First-principles data

[r2SCAN molecular dynamics] chlorine-terminated silicon (111) surface with one Cl on each topmost atom, one impact of a neutral 25 eV Ar atom, incident along the surface normal, aim point 0.1 Å from the topmost Si, trajectory 0.10 Å from Cl (2.1 Å above the top) and 0.10 Å from a top Si, T = 0 K, depth measured down from the topmost host atom (negative above) (remark: one trajectory, not a mean): kinetic energy (KE) of the bombarding particle after 68.8 fs = 0.93 eV, kinetic energy (KE) of the bombarding particle after 97.2 fs = 0.93 eV, kinetic energy (KE) of the bombarding particle after 128.1 fs = 0.92 eV
[r2SCAN molecular dynamics] a-Si3N4 with F and NH after structural rearrangement, one impact of a neutral 5 eV O atom, normal-incidence trajectory, lateral offset 1.77 Å from H (0.7 Å above top) and 1.30 Å from N (at top), T = 0 K, depths from the top host atom (positive into the slab) (remark: the total energy wasn't well conserved; one trajectory, not a mean; a learned potential made the glass): kinetic energy (KE) of the bombarding particle after 44.6 fs = 1.07 eV, kinetic energy (KE) of the bombarding particle after 60.2 fs = 1.10 eV, kinetic energy (KE) of the bombarding particle after 86.2 fs = 0.18 eV, kinetic energy (KE) of the bombarding particle after 125.1 fs = 0.37 eV, kinetic energy (KE) of the bombarding particle after 190.5 fs = 0.16 eV, kinetic energy (KE) of the bombarding particle after 231.2 fs = 0.17 eV